First-principles data

1. amorphous Si3N4, point defect N_i, site average: DFT-HSE06 (remark: this method missed its lab check in oxides; a learned potential made the glass; only 1 of 6 sites gave a value) vertical defect level above Ev, charge state -1 to 0 1.21 eV, -1 → 0 charge transition level below the conduction band bottom, atoms fixed in the relaxed structure of charge state -1 3.27 eV, vertical defect level above Ev, charge state -2 to -1 0.56 eV, -2 → -1 charge transition level below the conduction band bottom, atoms fixed in the relaxed structure of charge state -2 3.87 eV
2. amorphous ZrO2, point defect Be_Zr: DFT-HSE06 (remark: this method missed its lab check; a learned potential made the glass; only 2 of 6 sites gave a value) SD of vertical charge transition level from E_VBM across defect sites (q: -1 → -2) 0.07 eV